compound; space group; case; method; remark; energy of substitution [eV]
PbSn2C3; P3m1; Al substituting for Sn (site 2 of 2), 1 in 8; WC; doubtful: it includes the strain energy of another functional's geometry; -0.71